Simulation summary

1. SrLu2O4 (space group Cmcm, #63): DFT (r2SCAN) lattice thermal conductivity along a at 300 K by the Boltzmann equation in r2SCAN 12.49 W/(m K), lattice thermal conductivity along b at 300 K by the Boltzmann equation in r2SCAN 7.97 W/(m K), lattice thermal conductivity along c at 300 K by the Boltzmann equation in r2SCAN 6.31 W/(m K), free path beyond which half of the heat is carried at 300 K by the Boltzmann equation in r2SCAN 28.0 nm, mean lattice thermal conductivity with one isotope of each element at 300 K by the Boltzmann equation in r2SCAN 8.94 W/(m K), share of the heat-carrying phonons' scattering that is by four-phonon collisions at 300 K by the Boltzmann equation in r2SCAN 7.4 %
2. Na5Pd2Tl5 (space group C2/m), (312) surface: DFT (r2SCAN) work function 2.74 eV
3. V (space group Pm-3n, #223): r2SCAN+rVV10 formation energy 0.04 eV per atom
4. Ag2SnTeS2(010) (space group Cmc2_1, #36): r2SCAN+rVV10 surface energy 0.35 J/m²